| Compound | Space group | System | Method | Remark | Highest-frequency Γ mode without LO–TO splitting [cm⁻¹] |
|---|---|---|---|---|---|
| Ga3Al2N5 | I-4m2 | at 2 GPa | r2SCAN meta-GGA | without LO-TO splitting | 810 |
| ordered Mg$_{1.5}$Zn$_{0.5}$GeO$_{4}$ | R$\bar{3}$m | - | DFT (PBEsol) | without LO-TO splitting | 742 |
| Br$_{2}$Cl$_{2}$Li$_{2}$Mg | Cmmm | - | r2SCAN+D4 | without LO-TO splitting | 357 |
| SnZn4S5 | Imm2 | on the lattice of SnZn4Se5 | HSE06 hybrid DFT | doubtful: the cells may differ in a second way, such as a distortion that only some of them made, so their differences needn't come from the stated change; without LO-TO splitting | 290 |